Within ωB97X, CsKMg2SbAs [No. 44] is found to have an energy of mixing from CsKMg2Sb2 and CsKMg2As2 in the P4mm structure of 9.841 meV/atom.